DFT results

Q: What does r2SCAN+DMFT at 600 K with no 4f levels on tetravalent Ce give for CeCrN2 (P2_1/c, No. 14)?
A: The instantaneous local moment (DFT+DMFT) is 2.594 μB and the DMFT persistent local moment is 1.99 μB.

Task: estimate the G0W0 from HSE06 result for double perovskite Ba2NiMoO6.
Answer: spin-conserving Eg^dir (G0W0/HSE06) 4.00 eV, CBM spin splitting ΔE_CBM (G₀W₀/HSE06) 0.00 eV, HSE06+G0W0 band gap 3.99 eV and energy separation between spin-up and spin-down valence band maxima from one-shot GW on HSE06 0.00 eV

Q: What does r2SCAN give for YMnPb2 (Pbam, No. 55)?
A: The maximum local moment m_max is 4.14 μB, the net magnetization is 0.46 T, the absolute value of the spin polarization at EF is 6 % and the FM stabilisation energy against the most favourable competing order is 20.2 meV per magnetic atom.

Task: estimate the HSE06 result for Zn5TeSe4 (I-4m2, No. 119).
Answer: elastic modulus 72.3 GPa, G 28 GPa and incompressibility 58 GPa

Q: What does r2SCAN+rVV10 give for the (01-15) facet of Ge3Te4 (R-3m, No. 166)?
A: The surface energy per unit area is 0.36 J m⁻².

Task: estimate the r2SCAN+U result for Cu7V6O19 (P-1, No. 2).
Answer: G 34 GPa and elastic modulus 95 GPa

Task: estimate the r2SCAN result for orthorhombic LaScO3 (Pnma).
Answer: ΔEf -3.85 eV per atom

Task: estimate the r2SCAN result for the (011) facet of SrFeSbO5 (C2/c, No. 15) (remark: perhaps lowered by a distortion).
Answer: surface energy per unit area 1.28 J m⁻²

Task: estimate the the RPA on the bulk modulus (on r2SCAN's orbitals) result for Zr4AlC3 (P63/mmc).
Answer: B0 (RPA) 167 GPa

Q: What does HSE06 give for AgCrTiS4 (I2_12_12_1, No. 24)?
A: The theoretical band-gap energy is 0.68 eV.

Q: What does r2SCAN+DMFT at 600 K give for SrMo2O4 (I4_1/amd, No. 141) (double counting: following, bands: r2scan, kelvin: 600)?
A: The magnetic-ion contribution to the states at the poorer edge of the DMFT gap (0 if there is no gap or a wide band sets it) is 82 %.

Q: What does r2SCAN give for Mn3SiC (R-3m)?
A: The maximum local moment m_max is 2.78 μB, the net magnetization is 0.00 T, the absolute value of the spin polarization at EF is 0.00 % and the FM stabilisation energy against the most favourable competing order is -117 meV per magnetic atom.